Simulation summary

Crystal; Case; Theory; Remark; VBM depth below vacuum [eV]
SnSSe; 2D sheet; PBEsol; doubtful; 6.3
AsSc3SeTe5; 2D sheet; r2SCAN; -; 5.4
ordered In0.5Ga0.5S0.5Se0.5; 2D sheet, in-plane εxx = εyy = -1%; HSE06@PBE; -; 6.2
SbScSeTe2; 2D sheet; PBEsol; doubtful; 4.3
Sn3GeSSe7; sheet, +1% biaxial strain in its plane; PBEsol; doubtful; 6.0
Tl2S; sheet; PBEsol; -; 4.8
CdNi2Br6; 2D sheet; PBE+U; -; 6.7
AsSbSeTe2; sheet; PBE; -; 4.9
Si2AsP; sheet, +2% biaxial strain in its plane; HSE06; doubtful; 6.2
SnSe; 2D sheet; HSE06@PBE; -; 4.1
Na2H6SnSe6; 2D sheet; PBEsol; -; 5.4
As2Se3; 2D sheet, uniaxial strain εyy = +1.2%, y in-plane and ⊥ shortest lattice vector; PBE0@PBE; -; 5.9
ordered MoS0.5Se1.5; 2D sheet, in-plane εxx = εyy = +0.75%; PBE+rVV10L; doubtful; 5.3
ordered TiS1.5Se0.5; 2D sheet, keeping the Hf2S3Se lattice; PBEsol; doubtful: the cells may differ in a second way, such as a distortion that only some of them made, so their differences needn't come from the stated change; 6.0
WSSe; 2D sheet, uniaxial strain εyy = +3%, y in-plane and ⊥ shortest lattice vector; PBE0@PBE; -; 6.0
MgSnO2; 2D sheet; PBEsol; doubtful; 3.7
Mo3S4Se2; 2D sheet, in-plane εxx = εyy = -1%; LDA; doubtful; 6.2
GeSe; 2D sheet; HSE06; -; 4.5
Bi2Sc2SeS3Te2; sheet; PBEsol; doubtful; 6.0
BN; 2D sheet; PBEsol; -; 5.9
BiScSeTe2; 2D sheet, uniaxial ε = +4.8% along the shortest lattice translation; HSEsol; -; 6.0
HfSeO; 2D sheet, in-plane εxx = εyy = +2%; PBE; doubtful; 3.9
ordered In0.5Ga0.5Te; 2D sheet; HSE06@PBE; -; 5.7
GeBi2Te4; 2D sheet, uniaxial ε = +2% along the shortest lattice translation; WC; doubtful; 4.7